| formula | case | theory | remark | result |
|---|---|---|---|---|
| cubic GaAs | vanadium incorporated on the Ga sublattice, neutral, 2 unpaired electrons | DFT (r2SCAN) | - | on-site force constant of V (in any direction) 11.8 eV/Å² |
| beta-Si3N4 | O_{i}-O_{N} associate, charge -3, on the N site with 3 Si at 1.73 to 1.74 Å, atom: O with 2 Si at 1.73 to 1.76 Å, part of the defect | HSE06 ΔSCF on r2SCAN geometries | such values missed their lab check | core-level O 1s binding-energy shift (relative to O on N's site at charge +1) -6.57 eV |